At the HSE06 on r2SCAN geometries level, an O atom (bonded to 3 In and 1 Ga; 2.70 Å from the defect) at an O vacancy (charge +2; the missing O was bonded to 3 In; nearest metals In at 2.2 Å, In at 2.3 Å, In at 2.6 Å, Ga at 3.3 Å and Zn at 3.7 Å) in amorphous InGaZnO4 of low density (4.75 g/cm³) (remark: such values missed their lab check; a learned potential made the glass; includes a lasting rearrangement of the glass) shows a NQCC C_Q for ¹⁷O of -1.86 MHz.